Computed values

Task: estimate the HSE06 hybrid DFT result for a monovacancy neighboring F in an interstitial position (V_Si–F_i) in diamond cubic silicon (charge 0, spin 1/2, about Cs symmetry, nucleus: Si with 3 Si at 2.35 to 2.48 Å, 3.84 Å from the atom with the most spin, mean of 2 alike) (remark: the isotropic part lacks core polarization).
Answer: smallest-magnitude principal value of the ²⁹Si hyperfine tensor -28.2 MHz, intermediate-magnitude principal value of the ²⁹Si hyperfine tensor -29.3 MHz and ²⁹Si HF tensor principal value Aii (largest in magnitude) -33.2 MHz